Simulation summary

When LaSe<sub>4</sub>Ta (space group Cmc2<sub>1</sub>) is calculated with r2SCAN, the a-axis length is 5.032 angstrom, the cell length b is 17.80 angstrom, the unit cell dimension c is 7.149 angstrom, the density is 6.595 g/cm3, the ⟨d<sub>NN</sub>⟩ is 2.589 angstrom and the shortest Ta nearest-neighbour distance is 2.400 angstrom. When Al<sub>2</sub>LuO<sub>6</sub>Y (space group P-3m1) (+2% biaxial strain in the (0001) plane) is calculated with PBE, the out-of-plane strain ε<sub>⊥</sub> for the (0001) orientation is -2.018 %. When Mo<sub>2</sub>TaW (space group P2/m) is calculated with r2SCAN, the V/N is 16.2 Å^3/atom. We ran PBE on ordered W<sub>0.5</sub>Mo<sub>0.5</sub> (space group Ama2) (+2.4% uniaxial strain along [010]) and found that its V/N is 16.4 Å^3/atom.